Sr2K2NiO2S2 [I4/mmm, tetragonal], same cell size and shape as Sr2K2NiO2Se2; DFT (r2SCAN) (remark: without LO-TO splitting); highest zone-center phonon 373 cm⁻¹
SrSnO2 [Pmmn, orthorhombic]; MACE-MPA-0 (machine-learned potential); volume 22.0 Å³ per atom
Sr2Au2AsPO8 [Amm2, orthorhombic]; hybrid DFT (HSE06); electron effective mass 0.44 electron masses
SrSe3 [P-421m, tetragonal]; DD-r2SCANH; theoretical smallest direct gap 2.125 eV